Computed values

At the LDA level, polar orthorhombic (Pca21) Hf0.5Zr0.5O2 with uncompensated vacancies on 1.56% of the O sites ((111) film at 0% biaxial strain, one quasi-random Hf16Zr16O63 cell, uniform polarization reversal through the tetragonal structure) (remark: not checked against measurements) shows a polarization reversal barrier of 56.8 meV per formula unit, an energy of the switched state relative to the initial state, with the dopant sites unchanged of -0.3 meV per formula unit and a c-axis spontaneous polarization, half the polarization change on switching of 57.7 μC/cm².
At the DLPNO-CCSD(T)/CBS//B3LYP-D4 plus ωB97M-V/SMD solvation level, the aqueous reaction HF + C6H8O3Si (SMILES O[Si](O)(O)c1ccccc1) → SiF(OH)3 + C6H6 (SMILES c1ccccc1) (undissociated molecules at 1 mol/L in pure water, no explicit solvent) (remark: checked against only a few measurements; the continuum hydrates HF too weakly) shows a ΔG of reaction (25 °C) of -144.8 kJ/mol.
At the rev-vdW-DF2 level, the reaction ScCl3* + Si* → ScCl2* + SiCl* on Sc/Si-terminated ScSi(010) (axes c < a < b) (remark: this method missed its lab check; close to its periodic image, so may depend on the cell's size) shows an Ea relative to separately adsorbed reactants of 2.54 eV.
At the r2SCAN+rVV10 level, a C atom (in C2H5Zn; bonded to 3 H and C) of the adsorbed product of the step O-H* + ZnEt2 → O-ZnEt* + C2H6 on amorphous HfO2 with 6.7 OH per nm² (coverage 0.84 per nm²) (remark: one small patch, and a learned potential made the glass; the product may have lower forms) shows a minimum C–H bond length of 1.09 Å, a longest C–H bond of 1.10 Å, a C-C bond distance of 1.53 Å and a z coordinate relative to the highest non-hydrogen atom of the slab without adsorbate of -0.8 Å.
At the r2SCAN level, La on Al's site next to a vacancy of O in alpha-Al2O3 (R-3c) (net spin 1 μB at charge +3 and 0 μB at charge +2) (remark: one charge would lose its carrier to a band; such energies were too low in their lab check) shows a photon energy of vertical emission on electron capture at charge +3, if radiative of 6.30 eV and a vertical photoionization energy for hole emission from charge state +3 of 0.85 eV.
According to rev-vdW-DF2, Ru(CO)4 adsorbed on the Al-terminated (100) face of RuAl after preadsorption of 1.9 CH3CH(CH2)CH3 species per nm² (1.07 nm² cell) (remark: an adsorbed state may be short-lived; it may split as it lands) has a total net Bader charge summed over the adsorbate atoms of -2.30 e, a change in surface work function after adsorption of 0.78 eV and an ω_max of the adsorbate (harmonic) of 1987 cm^-1.
At the r2SCAN level, a Ga atom (bonded to 5 O; to 4 O without the defect; 3.76 Å from the defect) at interstitial H (charge -1; as H on metal; nearest metals Zn at 1.7 Å, In at 1.8 Å, In at 2.6 Å, In at 3.3 Å and Ga at 3.7 Å) in amorphous indium gallium zinc oxide with an atomic ratio of In:Ga:Zn = 3:2:1 (remark: not checked against measurements; a learned potential made the glass; usually not the lowest form at this charge; without the cell's charged background, about 0.2 eV higher per unit of positive charge; with the core hole its sign may differ) shows a Ga 1s binding energy shift without final-state effects, relative to the Ga average in the defect-free film of -0.15 eV and a defect-induced initial-state shift in the Ga 1s binding energy of the same atom of 0.03 eV.
According to HSE06 on r2SCAN geometries, an O atom (bonded to 2 In and 1 Ga at 1.93 to 2.08 Å) in amorphous indium gallium zinc oxide with an atomic ratio of In:Ga:Zn = 2:3:1 (defect-free, quenched sample 8) (remark: such values missed their lab check; a learned potential made the glass) has a C_Q (e²qQ/h) of ¹⁷O of -5.09 MHz.
According to r2SCAN+rVV10//rev-vdW-DF2, the reaction HfF2* → HfF* + F* on Hf/N-terminated HfN(100) (remark: this method puts whole depositions too far uphill) has a ΔE_rxn (species adsorbed separately) of 0.89 eV.
According to r2SCAN with half a core hole, an O atom (neighbours Zn at 2.06 Å (which has 5 O), In at 2.10 Å (5 O), In at 2.17 Å (6 O), In at 2.19 Å (6 O)) in amorphous indium gallium zinc oxide with an atomic ratio of In:Ga:Zn = 10:1:1 (defect-free, quenched sample 5, 1 eV broadening, energy scale calibrated to ZnO's measured peak) (remark: such values missed their lab check; a learned potential made the glass) has an O K-edge absorption onset at a cross section of 0.25 Mb of 531.56 eV, an O K-edge XAS centroid (528–548 eV) of 538.68 eV, a photon energy of the 1st of 3 absorption maxima at the oxygen K edge of 533.8 eV, an energy of the 2nd of 3 peaks in the O K-edge XANES of 538.0 eV and a hν at O K-edge XAS peak 3 of 3 of 542.0 eV.
According to rev-vdW-DF2//r2SCAN+rVV10, the reaction Al(CH3)3(g) → Al(CH3)2* + CH3* (dissociative adsorption; Al(CH3)2 goes to the Ga atom and CH3 to the As atom) at two top atoms that face each other across a trough (bare Ga and bare As) on clean GaAs(110) (1.35 nm² cell) (remark: not checked against measurements) has a ΔE_ads before reaction (negative if bound) of -0.94 eV and an energy of reaction, from isolated reactants to product of 0.09 eV.
At the r2SCAN level, Zn2SnO4 (P4122) with Sb on 12.5% of the Sn sites (1.5×10²¹ cm⁻³) (periodic array of neutral dopants, at the undoped r2SCAN lattice, no spin-orbit coupling) (remark: not checked against measurements) shows a number of free electrons donated by each dopant atom of 1.
According to r2SCAN, substitutional Zn on Al sites at the Σ3 (111)[1-10] STGB in CsCl-structured NiAl (3.52 solute atoms per nm²) (remark: the solute's site lies off the boundary plane) has a min. Zn-Ni interatomic distance, d_min of 2.36 Å, a min. Zn-Al interatomic distance, d_min of 2.81 Å, a Bader charge qB of the Zn impurity of 0.14 e and a segregation-induced normal expansion of the grain boundary, relative to the undecorated boundary of -0.01 Å.
According to harmonic transition-state theory on optB88-vdW//rev-vdW-DF2, the reaction Al(N(CH3)2)2F* → Al(N(CH3)2)2* + F* on Al-terminated D023-ZrAl3(110) (remark: the same calculation in rev-vdW-DF2 missed its lab check on barriers) has a 200 °C forward rate constant, log10(k/s⁻¹) of 7.1, a 300 °C forward rate constant, log10(k/s⁻¹) of 8.2, a 400 °C forward rate constant, log10(k/s⁻¹) of 8.9, a log10 of the backward rate constant in site⁻¹ s⁻¹ at 300 °C and unit coverages of 10.7 and a log10 of the reactive sticking probability at 300 °C of 0.0.
At the RPBE//rev-vdW-DF2 level, the reaction SiHCl3* → SiCl3* + H* on Si-terminated PtSi(011) (axes b < a < c) precovered with 3.8 CH2CHCH2 per nm² (1.58 nm² cell) (remark: the barrier may be too high, as the path starts above the reactants' lowest state; the reactant is unbound in this method, so this means little) shows an activation barrier relative to the adsorbed reactant of 1.33 eV.
At the r2SCAN level, S on O's site in β-Ga2O3 (C2/m) (on the O site with 3 Ga neighbours at a mean 1.91 Å, net spin 1 μB at charge +3 and 0 μB at charge +2) (remark: one charge is never the lowest (negative U); one charge would lose its carrier to a band; from an extrapolated curve; such values missed their lab check) shows a Franck–Condon relaxation energy in charge state +3 after a vertical transition from charge state +2 of 0.89 eV and a Huang-Rhys parameter for charge state +3, from the relaxed geometry of charge state +2 of 26.